Simulation summary

tetragonal In2GeTe in I-42d, tetragonal, electron transport by HSE06 with spin–orbit coupling → Seebeck coefficient (1e+18 cm⁻³ doping, 600 K) -176 μV K⁻¹, Seebeck coefficient (1e+19 cm⁻³ doping, 600 K) -68 μV K⁻¹
monoclinic Ca2P2S6 in P2_1/c, monoclinic, electron transport by HSE06 with spin–orbit coupling → Seebeck coefficient (1e+18 cm⁻³ doping, 600 K) -733 μV K⁻¹, Seebeck coefficient (1e+19 cm⁻³ doping, 600 K) -535 μV K⁻¹, Seebeck coefficient (1e+20 cm⁻³ doping, 600 K) -339 μV K⁻¹, Seebeck coefficient (1e+21 cm⁻³ doping, 600 K) -154 μV K⁻¹
BaCaSi in Pnma, electrons by HSE06 with spin–orbit coupling → Seebeck coefficient (1e+18 cm⁻³ doping, 600 K) -458 μV K⁻¹, Seebeck coefficient (1e+19 cm⁻³ doping, 600 K) -270 μV K⁻¹, Seebeck coefficient (1e+20 cm⁻³ doping, 600 K) -115 μV K⁻¹, Seebeck coefficient (1e+21 cm⁻³ doping, 600 K) -57 μV K⁻¹
monoclinic C2H3CuN4S in P2_1/c, monoclinic, p-type carriers by HSE06 with spin–orbit coupling (remark: The holes are so heavy that they may hop rather than move in bands, which the calculation assumes) → Seebeck coefficient (1e+18 cm⁻³ doping, 600 K) 802 μV K⁻¹, Seebeck coefficient (1e+19 cm⁻³ doping, 600 K) 604 μV K⁻¹, Seebeck coefficient (1e+20 cm⁻³ doping, 600 K) 405 μV K⁻¹, Seebeck coefficient (1e+21 cm⁻³ doping, 600 K) 206 μV K⁻¹
tetragonal TlAgI2 in I4/mcm, tetragonal, p-type carriers by HSE06 with spin–orbit coupling → Seebeck coefficient (1e+18 cm⁻³ doping, 600 K) 540 μV K⁻¹, Seebeck coefficient (1e+19 cm⁻³ doping, 600 K) 345 μV K⁻¹, Seebeck coefficient (1e+20 cm⁻³ doping, 600 K) 178 μV K⁻¹, Seebeck coefficient (1e+21 cm⁻³ doping, 600 K) 101 μV K⁻¹
triclinic Ge8Se7S in P-1, triclinic, electron transport by r2SCAN with spin–orbit coupling (remark: The undoped crystal's own electrons and holes change the coefficient by 10 μV/K or more up to 10¹⁸ per cm³ at 900 K, and the second set's often at heavier doping and lower temperature too. Those values hang on the gap, and on giving electrons and holes the same relaxation time. r2SCAN usually makes a gap too narrow. HSE06 gives these bands a gap of 1.39 eV) → Seebeck coefficient (1e+18 cm⁻³ doping, 600 K) -601 μV K⁻¹, Seebeck coefficient (1e+19 cm⁻³ doping, 600 K) -405 μV K⁻¹, Seebeck coefficient (1e+20 cm⁻³ doping, 600 K) -224 μV K⁻¹, Seebeck coefficient (1e+21 cm⁻³ doping, 600 K) -63 μV K⁻¹
trigonal AgMgGaF6 in P-31c, trigonal, p-type carriers by r2SCAN with spin–orbit coupling (remark: The holes are so heavy that they may hop rather than move in bands, which the calculation assumes) → Seebeck coefficient (1e+18 cm⁻³ doping, 600 K) 853 μV K⁻¹, Seebeck coefficient (1e+19 cm⁻³ doping, 600 K) 654 μV K⁻¹, Seebeck coefficient (1e+20 cm⁻³ doping, 600 K) 456 μV K⁻¹, Seebeck coefficient (1e+21 cm⁻³ doping, 600 K) 256 μV K⁻¹
trigonal Ba3Y2WO9 in P-3m1, trigonal, electron transport by HSE06 with spin–orbit coupling → Seebeck coefficient (1e+18 cm⁻³ doping, 600 K) -722 μV K⁻¹, Seebeck coefficient (1e+19 cm⁻³ doping, 600 K) -524 μV K⁻¹, Seebeck coefficient (1e+20 cm⁻³ doping, 600 K) -332 μV K⁻¹, Seebeck coefficient (1e+21 cm⁻³ doping, 600 K) -153 μV K⁻¹
pyrochlore Sn2Ta2O7, p-type carriers by HSE06 with spin–orbit coupling (remark: The holes are so heavy that they may hop rather than move in bands, which the calculation assumes) → Seebeck coefficient (1e+18 cm⁻³ doping, 600 K) 827 μV K⁻¹, Seebeck coefficient (1e+19 cm⁻³ doping, 600 K) 628 μV K⁻¹, Seebeck coefficient (1e+20 cm⁻³ doping, 600 K) 430 μV K⁻¹, Seebeck coefficient (1e+21 cm⁻³ doping, 600 K) 229 μV K⁻¹
Rb2Si2O5 in C2/c, electrons by r2SCAN with spin–orbit coupling → Seebeck coefficient (1e+18 cm⁻³ doping, 600 K) -493 μV K⁻¹, Seebeck coefficient (1e+19 cm⁻³ doping, 600 K) -298 μV K⁻¹, Seebeck coefficient (1e+20 cm⁻³ doping, 600 K) -124 μV K⁻¹
orthorhombic SrAu2GeSe4 in I222, orthorhombic, p-type carriers by r2SCAN with spin–orbit coupling (remark: The undoped crystal's own electrons and holes change the coefficient by 10 μV/K or more up to 10¹⁸ per cm³ at 900 K, and the second set's often at heavier doping and lower temperature too. Those values hang on the gap, and on giving electrons and holes the same relaxation time. r2SCAN usually makes a gap too narrow. HSE06 gives these bands a gap of 1.11 eV) → Seebeck coefficient (1e+18 cm⁻³ doping, 600 K) 521 μV K⁻¹, Seebeck coefficient (1e+19 cm⁻³ doping, 600 K) 326 μV K⁻¹, Seebeck coefficient (1e+20 cm⁻³ doping, 600 K) 143 μV K⁻¹, Seebeck coefficient (1e+21 cm⁻³ doping, 600 K) 30 μV K⁻¹
SnGe3Te4 in R3m, electrons by r2SCAN with spin–orbit coupling (remark: The undoped crystal's own electrons and holes change the coefficient by 10 μV/K or more up to 10¹⁸ per cm³ at 300 K, up to 10¹⁹ at 600 K and up to 10²⁰ at 900 K, and the second set's often at heavier doping and lower temperature too. Those values, of which some even have their sign reversed, hang on the gap, and on giving electrons and holes the same relaxation time. r2SCAN usually makes a gap too narrow. HSE06 gives these bands a gap of 0.17 eV) → Seebeck coefficient (1e+18 cm⁻³ doping, 600 K) -18 μV K⁻¹, Seebeck coefficient (1e+19 cm⁻³ doping, 600 K) -236 μV K⁻¹, Seebeck coefficient (1e+20 cm⁻³ doping, 600 K) -177 μV K⁻¹, Seebeck coefficient (1e+21 cm⁻³ doping, 600 K) -109 μV K⁻¹
monoclinic Ag2Zn3F8 in C2/m, monoclinic, p-type carriers by HSE06 with spin–orbit coupling (remark: The holes are so heavy that they may hop rather than move in bands, which the calculation assumes) → Seebeck coefficient (1e+18 cm⁻³ doping, 600 K) 825 μV K⁻¹, Seebeck coefficient (1e+19 cm⁻³ doping, 600 K) 627 μV K⁻¹, Seebeck coefficient (1e+20 cm⁻³ doping, 600 K) 428 μV K⁻¹, Seebeck coefficient (1e+21 cm⁻³ doping, 600 K) 229 μV K⁻¹
Sr2Pt3O8 in C2/m, electrons by HSE06 with spin–orbit coupling → Seebeck coefficient (1e+18 cm⁻³ doping, 600 K) -736 μV K⁻¹, Seebeck coefficient (1e+19 cm⁻³ doping, 600 K) -537 μV K⁻¹, Seebeck coefficient (1e+20 cm⁻³ doping, 600 K) -339 μV K⁻¹, Seebeck coefficient (1e+21 cm⁻³ doping, 600 K) -144 μV K⁻¹
monoclinic YBiS3 in P2_1/m, monoclinic, electron transport by r2SCAN with spin–orbit coupling → Seebeck coefficient (1e+18 cm⁻³ doping, 600 K) -669 μV K⁻¹, Seebeck coefficient (1e+19 cm⁻³ doping, 600 K) -471 μV K⁻¹, Seebeck coefficient (1e+20 cm⁻³ doping, 600 K) -275 μV K⁻¹, Seebeck coefficient (1e+21 cm⁻³ doping, 600 K) -93 μV K⁻¹
orthorhombic PdP2O6 in Pmna, orthorhombic, p-type carriers by r2SCAN with spin–orbit coupling (remark: The holes are so heavy that they may hop rather than move in bands, which the calculation assumes) → Seebeck coefficient (1e+18 cm⁻³ doping, 600 K) 826 μV K⁻¹, Seebeck coefficient (1e+19 cm⁻³ doping, 600 K) 628 μV K⁻¹, Seebeck coefficient (1e+20 cm⁻³ doping, 600 K) 429 μV K⁻¹, Seebeck coefficient (1e+21 cm⁻³ doping, 600 K) 229 μV K⁻¹